First-principles data

At the PET-MAD-S 1.6 (machine-learned potential) level, AlB₄N₅ in No. 160 (+2% (101̄0) biaxial strain) shows a strain energy Es of 13.36 meV/atom and a half-trace of the in-plane stress tensor (compression negative) of 15.16 GPa.
According to DFT (PBE), a two-dimensional structure of GeSb₂Se₂Te₂ (remark: doubtful) has a conduction band minimum below the vacuum level of 5.19 eV.
According to DFT (PBEsol), Cu₅Ni₂ in No. 12 (under biaxial strain of +3.6% in the (001) plane, other dimensions fixed) (remark: doubtful) has a DOS within ~0.2 eV of EF of 0.574 states/eV per atom and a strain energy Es of 33.25 meV/atom.
At the PET-OMAD-S (machine-learned potential) level, PdPt₃Si₄ in No. 6 (ε_[100] = +0.75%, uniaxial) shows an average volume per atom of 14.8 A^3/atom.
According to optB88-vdW, BiCuSCl₂ in No. 63 (remark: doubtful) has a hole effective mass mh* harmonically averaged over directions of 1.255 m_e.
According to DFT (PBEsol), AgAlGe in F-43m has an average volume per atom of 19.1 A^3/atom.
At the DFT-LDA level, Ga3AlAs4 in Cm shows a crystal density of 5.010 g/cm3, a nearest-neighbor distance averaged over all atoms of 2.430 Å, a lattice parameter a of 14.75 Å, a lattice parameter b of 3.964 Å, a c-axis lattice parameter of 6.860 Å and a β (conventional cell) of 117.7 degrees.
At the r2SCAN meta-GGA level, Ti₃MoSi₂Ge₂ in No. 25 shows a DOS within ~0.2 eV of EF of 0.456 states/eV per atom.